DFT results

We ran PBEsol on HSE06 geometries on the hafnium–oxygen complex (Hf(Y)–Oᵢ) in cubic Y₂O₃ (charge 0, spin 1/2, on the Y site with 6 O at a mean 2.28 Å, about C1 symmetry, nucleus: O with 1 Hf at 2.11 Å, 1 O at 2.16 Å and 3 Y at 2.29 to 2.52 Å, part of the defect and with the most spin) (remark: this charge is never the stable one) and found that its isotropic part of the ¹⁷O hyperfine tensor is -35.3 MHz, its uniaxial hyperfine constant b of the oxygen-17 nucleus (A∥ = a + 2b) is -78.6 MHz, its ¹⁷O quadrupolar coupling constant C_Q is -8.53 MHz and its spin-up minus spin-down electron count in the atom's Voronoi cell is 0.510 electrons.

We ran HSE06 on r2SCAN+rVV10 geometries on erbium-doped Hf₀.₅Zr₀.₅O₂ in the polar Pca2_1 phase, Er on 6.25% of cation sites with compensating V_O on 1.56% of O sites ((001) film at +2% biaxial strain, one quasi-random Hf15Zr15Er2O63 cell, uniform polarization reversal through the tetragonal structure) (remark: the tetragonal structure is no minimum here, so the path may pass by others; 4f levels left out) and found that its calculated VBM–CBM gap (at the transition state) is 5.3 eV.